* monoclinic hafnium oxide, substitutional F on the O site paired with substitutional In on the Hf site, charge +1, spin 1/2, on the O site with 3 Hf at a mean 2.08 Å, about C1 symmetry, nucleus: O with 3 Hf at 2.04 to 2.19 Å, 2.77 Å from the atom with the most spin: HSE06 (remark: the sign means little, as η is near 1) quadrupole coupling eQVzz/h of ¹⁷O -1.46 MHz, field-gradient asymmetry η 0.95